Calculated properties

crystal	system	method	remark	result
cubic In₂O₃	substitutional Se on the O site (Se_O), neutral	HSE06 hybrid DFT	-	distance between Se and its 4th closest In neighbour 2.55 Å; bond-stretching force constant k between Se and its 4th closest In atom 6.9 eV/Å²
inward hopping of H at the Si termination of CoSi₂(111)	2.0 H atoms/nm², from its most stable site on the surface to that up to 2.58 Å deep	BEEF-vdW on rescaled rev-vdW-DF2 geometries	not checked against measurements; the thin clean slab is slightly more stable with its upper planes slid	Ea (overall, without ZPE) 1.29 eV